ZnIn₂O₂F₄ (P4₂/mnm)
functional: r²SCAN+rVV10, without spin-orbit coupling, over all directions
electron effective mass: 0.33 m_e